Calculated properties

PBEsol predicts that a neutral P interstitial (P_{i}) in hexagonal WP in P-6m2 (calculated in a cell of 36 atoms) has a maximum host-atom displacement of 0.344 Å.

LDA predicts that a neutral F interstitial in Si2CGe in R3m (28-atom cell) has a maximum host-atom displacement of 1.317 Å.

PBEsol gives a neutral H interstitial in alpha-cristobalite SiO2 in P41212 (24-atom cell) a maximum host-atom displacement of 0.034 Å.

PBE predicts that a neutral Ti vacancy (5-fold site) in BaCaTi2O6 in P4mm (30-atom cell) has a maximum host-atom displacement of 0.673 Å.

r²SCAN+rVV10 predicts that a neutral Li interstitial (Li_{i}) in molybdenite (MoS2) in P63/mmc (calculated in a cell of 24 atoms) has a maximum host-atom displacement of 0.944 Å.

PBE predicts that a neutral H interstitial (H_{i}) in orthorhombic Al6P5As in Pmm2 (calculated in a cell of 24 atoms) has a maximum host-atom displacement of 0.935 Å.

PBE gives a neutral Na interstitial in Na5CoSO2 in P4/mmm (36-atom cell) a maximum host-atom displacement of 0.150 Å.

PBEsol gives a neutral N interstitial in β-Si3N4 in P63/m (28-atom cell) a maximum host-atom displacement of 0.529 Å.